Calculated properties

DFT-HSE06 gives KLiSe in P4/nmm a calculated direct band gap of 3.55 eV, a calculated energy gap including spin-orbit interaction of 3.41 eV and a calculated min. direct gap (incl. SOC) of 3.42 eV.
r2SCAN+rVV10 gives C12H16N2O12 in P-1 a calculated direct band gap of 3.21 eV.
DFT-HSE06 gives K3Rh2Cl9 in P63/mmc a calculated direct band gap of 2.94 eV and a calculated energy gap including spin-orbit interaction of 2.88 eV.
DFT-HSE06 predicts that Li₂CeYSe₄ in P2/m has a calculated direct band gap of 2.40 eV.